Computed values

## diamond cubic Si (space group Fd-3m), Au on Si's site next to Te on Si's site, net spin 2 μB at charge +1 and 1 μB at charge 0
DFT-r2SCAN results
remark: the spin is unsure; the carrier changes its orbital on the way; a real capture probably passes through an excited state; from an extrapolated curve; such barriers missed their lab check, and real ones can be far lower
Eb,n (classical, CC diagram, q = +1 before capture): 0.26 eV
classical hole trapping barrier from configuration-coordinate potential energy curves, defect charge 0 before capture: 0.05 eV

## β-Si3N4, As_{N} defect, N site, CN = 3 (Si), d_avg = 1.74 Å, M = 1 μB (q = -1), 0 μB (q = -2), metastable at q = -2
DFT-r2SCAN results
remark: one charge is never the lowest (negative U); such barriers missed their lab check, and real ones can be far lower
Eb,n (classical, CC diagram, q = -1 before capture): 0.22 eV
Eb (Marcus), electron capture, q = -1: 0.19 eV
non-radiative hole-capture barrier by Marcus theory, starting from charge state -2: 1.31 eV